Calculated properties

Formula, Space group, System, Functional, Remark, ¹¹¹Cd isotropic hyperfine coupling constant [MHz], Axial part (A∥ − a_iso)/2 of the cadmium-111 hyperfine interaction [MHz]
cubic GaP, -, "H_i–Cd_Ga pair, charge -1, spin 1/2, about C3v symmetry, nucleus: Cd with 4 P at 2.50 to 2.68 Å, part of the defect, 4.18 Å from the atom with the most spin", DD-PBE0 on HSE06 geometries, this charge is never the stable one; the isotropic part lacks core polarization, -1172, -54.1
alpha-quartz SiO2, P3221, "Cd on Si's site, charge +2, spin 2, about C2 symmetry, nucleus: Cd with 4 O at 2.12 to 2.13 Å, part of the defect, 2.12 Å from the atom with the most spin", DD-PBE0 on HSE06 geometries, "a lower, rearranged state exists; the ground state is unsure; the isotropic part lacks core polarization", 116, 2.49
diamond (C), -, "Cd_C center, charge 0, spin 1, about C3v symmetry, nucleus: Cd with 12 C at 1.89 to 2.57 Å, part of the defect, 1.92 Å from the atom with the most spin", r2SCAN on HSE06 geometries, the isotropic part lacks core polarization, 372, 78.6
wurtzite GaN, P63mc, "Ca on Ga's site next to Cd on Ga's site, charge +1, spin 3/2, about C1 symmetry, nucleus: Cd with 4 N at 2.12 to 2.17 Å, part of the defect, 4.01 Å from the atom with the most spin", HSE, a state with opposed spins is lower; the ground state is unsure; the isotropic part lacks core polarization, 263, -10.4